LAK run on HfSi₃Ti₂ in No. 5 (remark: doubtful: it includes the strain energy of another functional's geometry) finished: E_mix (ref. TiSi and HfSi, both Cmcm) = 21.93 meV/atom
HISS run on Rh5Zn4Si in P4/mmm, (101) surface, 5.8 Å film finished: calculated bandgap = 0.00 eV
DFT-HSE06 run on BaO₈TiV₂ in No. 164, (10-10)-oriented surface, slab thickness = 9.5 Å finished: calculated Eg^dir = 4.188 eV
DFT-HSE06 run on Al₂In₃Sb₅ in No. 119, neutral V_In (site 1 of 2), supercell of 30 atoms finished: calculated largest eigenvalue gap in the neighborhood of the Fermi level = 0.709 eV, calculated HOMO-LUMO energy gap ΔEHL = 0.000 eV
r2SCAN+SOC run on Al₈NiZr₂ in No. 123 finished: average DOS within approximately ±0.4 eV of the Fermi level = 0.357 states/eV per atom
DFT-PBEsol run on TaFeB4 in P6/mmm, (11-20) surface, 4.6 Å film finished: surface formation energy = 2.94 J m⁻²
PET-MAD-S 1.6 (machine-learned potential) run on GeSe₃Sr in No. 12 (remark: without LO-TO splitting) finished: highest-frequency Γ mode without LO–TO splitting = 316 cm-1
r2SCAN+SOC run on Ag₅Pt₇ in No. 25, neutral Pt_Ag (next to 5 Ag and 7 Pt), Pt-rich environment, 36 atoms per supercell (remark: doubtful: it includes the strain energy of another functional's geometry) finished: defect formation enthalpy ΔHf = 0.15 eV
PET-OMat-S (machine-learned potential) run on GeHfTi in No. 189 finished: G_VRH = 73.19 GPa, Hill Young's modulus EH = 186.1 GPa, second-order elastic constant C11 = 225.9 GPa, second-order elastic constant C12 = 86.54 GPa, second-order elastic constant C13 = 99.51 GPa, second-order elastic constant C33 = 199.5 GPa
DFT-PBEsol run on Pt2Sn5, (10-11) film, about 8 Å thick, with Ge for the outermost Sn (remark: doubtful) finished: average DOS within approximately ±0.2 eV of the Fermi level = 0.466 states/eV per atom
DFT-r2SCAN run on AlZn₃ in No. 123, Cu_Zn (next to 4 Al and 8 Zn), 1 in every 24 substituted finished: average DOS within approximately ±0.4 eV of the Fermi level = 0.278 states/eV per atom
DFT (LDA) run on AsS₆SbSc₂ in No. 6 (remark: doubtful: it includes the strain energy of another functional's geometry) finished: ΔEf = -1.15 eV per atom
HISS run on Ga₂In₃N₅ in No. 160 finished: calculated largest eigenvalue gap in the neighborhood of the Fermi level = 1.756 eV, calculated HOMO-LUMO energy gap ΔEHL = 1.756 eV
DFT-PBEsol run on BaMgS2 in Pnma, (100) surface, 3.6 Å film finished: surface formation energy = 0.59 J m⁻²
DFT-PBEsol run on Ag₄Ba₂GaZn₃ in No. 21, Li_Ag (site 1 of 3), 1 in every 12 substituted finished: average DOS within approximately ±0.4 eV of the Fermi level = 0.531 states/eV per atom
DFT-PBEsol run on InNiTiZn in No. 216, (110)-oriented surface, slab thickness = 6.6 Å finished: surface formation energy = 1.33 J m⁻²
rev-vdW-DF2 run on HfS₂Se₂Sn₂Te₂ in No. 8 finished: ρ = 6.083 g/cm^3, average distance from each atom to its closest neighbor = 2.695 angstrom, unit-cell edge length a = 14.41 angstrom, b lattice parameter = 3.777 angstrom, lattice parameter c = 9.230 angstrom, conventional unit-cell parameter β = 103.9 deg
r2SCAN+rVV10 run on delafossite copper aluminum oxide in No. 166, Zr_Cu, 1 in every 16 substituted finished: substitution energy = 0.70 eV
DFT-HSE06 run on AgCa in No. 221 finished: average DOS within approximately ±0.4 eV of the Fermi level = 0.578 states/eV per atom
DFT-HSE06 run on CLiO₂ in No. 14, neutral V_C, 32-atom simulation cell, with respect to the elemental phases (remark: doubtful: it includes the strain energy of another functional's geometry) finished: defect formation enthalpy ΔHf = 3.60 eV
DFT-PBEsol run on Fe3Pd4Ni in C2/m, Ag substituting for Pd, 1 in 16 finished: unit-cell edge length a = 5.341 angstrom, b lattice parameter = 5.343 angstrom, lattice parameter c = 7.828 angstrom, average bond length at the dopant site (12 nearest neighbors) = 2.675 angstrom, ΔV_atom/V_atom = 0.426 %
DFT-PBEsol run on MnNi₁₄Sn in No. 123, neutral V_Ni (site 5 of 5), supercell of 32 atoms finished: average DOS within approximately ±0.4 eV of the Fermi level = 1.375 states/eV per atom, electron spin polarization in an energy window around EF = -39.43 %, total spin moment per cell = 19.07 Bohr magnetons, largest on-site spin moment = 3.316 Bohr magnetons
DFT-r2SCAN run on Fe₃Ta₂Ti in No. 123, Ru_Fe (14-fold site), 1 in every 12 substituted (remark: doubtful) finished: average DOS within approximately ±0.4 eV of the Fermi level = 0.652 states/eV per atom, electron spin polarization in an energy window around EF = 42.62 %, total spin moment per cell = 7.905 Bohr magnetons, largest on-site spin moment = 1.555 Bohr magnetons
DFT-PBEsol run on CaWO4 in I41/a, Bi substituting for Ca, 1 in 8 finished: calculated largest eigenvalue gap in the neighborhood of the Fermi level = 3.650 eV, calculated HOMO-LUMO energy gap ΔEHL = 0.000 eV